DFT results

Task: estimate the HSE06 hybrid DFT result for Hf3Cr2In3 (space group Immm) (spins alternating (110) planes) (remark: doubtful: it includes the strain energy of another functional's geometry).
Answer: energy relative to the ferromagnetic start -97.44 meV per Cr atom

Task: estimate the HSE06 hybrid DFT result for Mn₂Al₂Si (space group P3̄m1, trigonal) (remark: doubtful).
Answer: bulk modulus 71 GPa

Task: estimate the r2SCAN meta-GGA result for YPd4Cu2Si (space group R-3m).
Answer: density of states within about 0.2 eV of the Fermi level 0.440 states/eV per atom

Task: estimate the BEEF-vdW result for La₄RhCu₃ (space group Pmm2, orthorhombic).
Answer: volume 26 Å³/atom